{"formula": "ZnH₄C₄O₄", "sg": "C2", "xc": "r²SCAN", "remark": "signs depend on the cell's orientation", "linear EO (Pockels) coefficient r41 [pm/V]": -2.05, "linear EO (Pockels) coefficient r43 [pm/V]": 1.29, "linear EO (Pockels) coefficient r22 [pm/V]": 1.24, "linear EO (Pockels) coefficient r32 [pm/V]": 0.90, "linear EO (Pockels) coefficient r63 [pm/V]": -0.64, "linear EO (Pockels) coefficient r12 [pm/V]": -0.42}
{"formula": "ordered WSe₁.₅S₀.₅", "sg": "P6̄m2", "xc": "r2SCAN and r2SCAN+rVV10", "remark": "signs depend on the cell's orientation", "linear EO (Pockels) coefficient r22 [pm/V]": 0.16}
{"formula": "Ti₃O₃N₂", "sg": "Cm", "xc": "r²SCAN", "remark": "signs depend on the cell's orientation", "linear EO (Pockels) coefficient r51 [pm/V]": 1.96, "linear EO (Pockels) coefficient r13 [pm/V]": 1.04, "linear EO (Pockels) coefficient r21 [pm/V]": 0.91, "linear EO (Pockels) coefficient r11 [pm/V]": -0.09}
{"formula": "NaNiIO₆", "sg": "P312", "xc": "r²SCAN", "remark": "signs depend on the cell's orientation", "linear EO (Pockels) coefficient r22 [pm/V]": -0.93, "linear EO (Pockels) coefficient r41 [pm/V]": 0.05}
{"formula": "ZnN₂H₄Te", "sg": "P2₁", "xc": "r2SCAN and r2SCAN+rVV10", "remark": "signs depend on the cell's orientation", "linear EO (Pockels) coefficient r12 [pm/V]": 1.63, "linear EO (Pockels) coefficient r61 [pm/V]": 1.36, "linear EO (Pockels) coefficient r32 [pm/V]": 1.14, "linear EO (Pockels) coefficient r22 [pm/V]": -0.67, "linear EO (Pockels) coefficient r41 [pm/V]": 0.30, "linear EO (Pockels) coefficient r63 [pm/V]": 0.11}
{"formula": "CuAlTeSe", "sg": "Cc", "xc": "r²SCAN", "remark": "signs depend on the cell's orientation", "linear EO (Pockels) coefficient r11 [pm/V]": 0.62, "linear EO (Pockels) coefficient r62 [pm/V]": 0.44, "linear EO (Pockels) coefficient r21 [pm/V]": 0.28, "linear EO (Pockels) coefficient r33 [pm/V]": -0.12}
{"formula": "Cs₂S₃", "sg": "Cmc2₁", "xc": "r2SCAN and r2SCAN+rVV10", "remark": "signs depend on the cell's orientation", "linear EO (Pockels) coefficient r33 [pm/V]": -9.00, "linear EO (Pockels) coefficient r51 [pm/V]": -5.46, "linear EO (Pockels) coefficient r13 [pm/V]": -4.01, "linear EO (Pockels) coefficient r42 [pm/V]": -2.12, "linear EO (Pockels) coefficient r23 [pm/V]": -1.39}
{"formula": "Ag₃NSeO₃", "sg": "R3c", "xc": "r²SCAN", "remark": "signs depend on the cell's orientation", "linear EO (Pockels) coefficient r33 [pm/V]": 4.37, "linear EO (Pockels) coefficient r13 [pm/V]": -1.52, "linear EO (Pockels) coefficient r22 [pm/V]": -1.25, "linear EO (Pockels) coefficient r51 [pm/V]": 0.52}
{"formula": "BiGeF₇", "sg": "P2₁", "xc": "r²SCAN", "remark": "signs depend on the cell's orientation", "linear EO (Pockels) coefficient r52 [pm/V]": -0.12, "linear EO (Pockels) coefficient r41 [pm/V]": -0.05}
{"formula": "Mg₂TiSnO₆", "sg": "R3", "xc": "r²SCAN", "remark": "signs depend on the cell's orientation", "linear EO (Pockels) coefficient r33 [pm/V]": 9.28, "linear EO (Pockels) coefficient r51 [pm/V]": 1.94, "linear EO (Pockels) coefficient r11 [pm/V]": -1.12, "linear EO (Pockels) coefficient r22 [pm/V]": -1.06, "linear EO (Pockels) coefficient r13 [pm/V]": 0.92, "linear EO (Pockels) coefficient r41 [pm/V]": -0.36}
{"formula": "BeGeAsP", "sg": "Cc", "xc": "r²SCAN", "remark": "signs depend on the cell's orientation", "linear EO (Pockels) coefficient r53 [pm/V]": 0.12, "linear EO (Pockels) coefficient r21 [pm/V]": 0.12, "linear EO (Pockels) coefficient r31 [pm/V]": 0.04, "linear EO (Pockels) coefficient r33 [pm/V]": -0.03}
{"formula": "defect chalcopyrite CdIn₂Te₄", "xc": "r2SCAN and r2SCAN+rVV10", "remark": "signs depend on the cell's orientation", "linear EO (Pockels) coefficient r41 [pm/V]": -6.03, "linear EO (Pockels) coefficient r63 [pm/V]": -5.73, "linear EO (Pockels) coefficient r51 [pm/V]": 1.22, "linear EO (Pockels) coefficient r13 [pm/V]": 1.05}
{"formula": "Sr₂ZnSbP", "sg": "Cmc2₁", "xc": "r2SCAN and r2SCAN+rVV10", "remark": "signs depend on the cell's orientation", "linear EO (Pockels) coefficient r51 [pm/V]": -1.24, "linear EO (Pockels) coefficient r42 [pm/V]": 0.86, "linear EO (Pockels) coefficient r13 [pm/V]": -0.73, "linear EO (Pockels) coefficient r33 [pm/V]": 0.31, "linear EO (Pockels) coefficient r23 [pm/V]": 0.18}
{"formula": "Ca₃In₂O₆", "sg": "Pmc2₁", "xc": "r²SCAN", "remark": "signs depend on the cell's orientation", "linear EO (Pockels) coefficient r33 [pm/V]": -2.55, "linear EO (Pockels) coefficient r13 [pm/V]": -0.91, "linear EO (Pockels) coefficient r23 [pm/V]": -0.91, "linear EO (Pockels) coefficient r42 [pm/V]": -0.13, "linear EO (Pockels) coefficient r51 [pm/V]": -0.04}
{"formula": "keatite (SiO2)", "sg": "P43212", "xc": "r²SCAN", "remark": "signs depend on the cell's orientation", "linear EO (Pockels) coefficient r41 [pm/V]": 0.15}
{"formula": "SrHfSi₃O₉", "sg": "P6̄c2", "xc": "r²SCAN", "remark": "signs depend on the cell's orientation", "linear EO (Pockels) coefficient r22 [pm/V]": -0.89}
{"formula": "Ag2CdZn3Ga2S8", "sg": "P1", "xc": "r²SCAN", "remark": "signs depend on the cell's orientation", "linear EO (Pockels) coefficient r42 [pm/V]": -0.31, "linear EO (Pockels) coefficient r13 [pm/V]": 0.24, "linear EO (Pockels) coefficient r51 [pm/V]": 0.23, "linear EO (Pockels) coefficient r22 [pm/V]": 0.12, "linear EO (Pockels) coefficient r43 [pm/V]": -0.06, "linear EO (Pockels) coefficient r41 [pm/V]": -0.03}
{"formula": "metanatrolite (Na₂Al₂Si₃O₁₀)", "sg": "C2", "xc": "r²SCAN", "remark": "signs depend on the cell's orientation", "linear EO (Pockels) coefficient r12 [pm/V]": -0.50, "linear EO (Pockels) coefficient r52 [pm/V]": 0.26, "linear EO (Pockels) coefficient r61 [pm/V]": -0.21, "linear EO (Pockels) coefficient r41 [pm/V]": 0.12, "linear EO (Pockels) coefficient r43 [pm/V]": 0.08, "linear EO (Pockels) coefficient r63 [pm/V]": 0.06}
{"formula": "Ba2LaInO5", "sg": "Cmc21", "xc": "r²SCAN", "remark": "signs depend on the cell's orientation", "linear EO (Pockels) coefficient r42 [pm/V]": -1.09, "linear EO (Pockels) coefficient r13 [pm/V]": 0.89, "linear EO (Pockels) coefficient r51 [pm/V]": 0.81, "linear EO (Pockels) coefficient r23 [pm/V]": -0.34, "linear EO (Pockels) coefficient r33 [pm/V]": -0.09}
{"formula": "Cd3Se2S", "sg": "Cc", "xc": "r2SCAN and r2SCAN+rVV10", "remark": "signs depend on the cell's orientation", "linear EO (Pockels) coefficient r51 [pm/V]": -2.10, "linear EO (Pockels) coefficient r13 [pm/V]": -2.10, "linear EO (Pockels) coefficient r31 [pm/V]": 0.02, "linear EO (Pockels) coefficient r53 [pm/V]": 0.00}
{"formula": "Al₂GeSe", "sg": "I4̄2d", "xc": "r²SCAN", "remark": "signs depend on the cell's orientation", "linear EO (Pockels) coefficient r63 [pm/V]": 2.35, "linear EO (Pockels) coefficient r41 [pm/V]": 2.02}
{"formula": "BaBi₂Ga₂O₇", "sg": "C2", "xc": "r²SCAN", "remark": "signs depend on the cell's orientation", "linear EO (Pockels) coefficient r63 [pm/V]": 0.78, "linear EO (Pockels) coefficient r61 [pm/V]": -0.59}
{"formula": "CuCd₂GaTe₄", "sg": "I4̄2m", "xc": "r2SCAN and r2SCAN+rVV10", "remark": "signs depend on the cell's orientation", "linear EO (Pockels) coefficient r41 [pm/V]": -5.98, "linear EO (Pockels) coefficient r63 [pm/V]": -5.43}
{"formula": "TaTeO₅", "sg": "P1", "xc": "r²SCAN", "remark": "signs depend on the cell's orientation", "linear EO (Pockels) coefficient r62 [pm/V]": -9.67, "linear EO (Pockels) coefficient r53 [pm/V]": -5.90, "linear EO (Pockels) coefficient r21 [pm/V]": -5.56, "linear EO (Pockels) coefficient r32 [pm/V]": -5.49, "linear EO (Pockels) coefficient r11 [pm/V]": -4.45, "linear EO (Pockels) coefficient r31 [pm/V]": -3.49}
{"formula": "Ru2As3P", "sg": "Pm", "xc": "r²SCAN", "remark": "signs depend on the cell's orientation", "linear EO (Pockels) coefficient r11 [pm/V]": 1.03, "linear EO (Pockels) coefficient r21 [pm/V]": 0.98, "linear EO (Pockels) coefficient r23 [pm/V]": -0.62, "linear EO (Pockels) coefficient r31 [pm/V]": 0.51, "linear EO (Pockels) coefficient r33 [pm/V]": -0.48, "linear EO (Pockels) coefficient r62 [pm/V]": 0.35}
{"formula": "MoS₂", "sg": "P6̄m2", "xc": "r2SCAN and r2SCAN+rVV10", "remark": "signs depend on the cell's orientation", "linear EO (Pockels) coefficient r22 [pm/V]": 0.09}
{"formula": "SrMgSi2P4", "sg": "I-4", "xc": "r²SCAN", "remark": "signs depend on the cell's orientation", "linear EO (Pockels) coefficient r51 [pm/V]": 1.08, "linear EO (Pockels) coefficient r63 [pm/V]": -1.04, "linear EO (Pockels) coefficient r13 [pm/V]": 0.48, "linear EO (Pockels) coefficient r41 [pm/V]": 0.06}
{"formula": "Lu₄Zr₃O₁₂", "sg": "P1", "xc": "r²SCAN", "remark": "signs depend on the cell's orientation", "linear EO (Pockels) coefficient r53 [pm/V]": -0.11, "linear EO (Pockels) coefficient r31 [pm/V]": -0.11, "linear EO (Pockels) coefficient r23 [pm/V]": -0.10, "linear EO (Pockels) coefficient r41 [pm/V]": 0.08, "linear EO (Pockels) coefficient r63 [pm/V]": 0.06, "linear EO (Pockels) coefficient r42 [pm/V]": 0.01}
{"formula": "AsPS₃", "sg": "Ima2", "xc": "r2SCAN and r2SCAN+rVV10", "remark": "signs depend on the cell's orientation", "linear EO (Pockels) coefficient r33 [pm/V]": 8.06, "linear EO (Pockels) coefficient r42 [pm/V]": -2.80, "linear EO (Pockels) coefficient r51 [pm/V]": -0.83, "linear EO (Pockels) coefficient r23 [pm/V]": -0.28, "linear EO (Pockels) coefficient r13 [pm/V]": -0.04}
{"formula": "stannite CuZn2InS4", "sg": "I-42m", "xc": "r²SCAN", "remark": "signs depend on the cell's orientation", "linear EO (Pockels) coefficient r63 [pm/V]": -1.80, "linear EO (Pockels) coefficient r41 [pm/V]": -1.18}
{"formula": "ZnBeSe₂", "sg": "P4̄m2", "xc": "r²SCAN", "remark": "signs depend on the cell's orientation", "linear EO (Pockels) coefficient r51 [pm/V]": 1.00, "linear EO (Pockels) coefficient r13 [pm/V]": 0.71}
{"formula": "AgB₄O₆F", "sg": "C2", "xc": "r²SCAN", "remark": "signs depend on the cell's orientation", "linear EO (Pockels) coefficient r22 [pm/V]": 1.31, "linear EO (Pockels) coefficient r61 [pm/V]": -1.26, "linear EO (Pockels) coefficient r12 [pm/V]": -0.90, "linear EO (Pockels) coefficient r43 [pm/V]": -0.47, "linear EO (Pockels) coefficient r63 [pm/V]": 0.38, "linear EO (Pockels) coefficient r52 [pm/V]": 0.24}